First-principles data

oxygen vacancy (V_O) close to the interface between amorphous Al2O3 and amorphous SiO2, 5.2 Å into the amorphous Al2O3 from interface 1, total charge 0, reaction: among the atoms of the O vacancy + H2, a step that breaks Al-O, Al-H, Al-H, Al-O, Al-H and Al-O and forms Al-O, Al-O, Al-O and Al-H
functional: HISS
remark: one path at one site in one model; the products have a lower arrangement; the end differs between HSE06 and r2SCAN; not checked against measurements
energy of the final state relative to the neutral site alone and H2 in the gas: -1.27 eV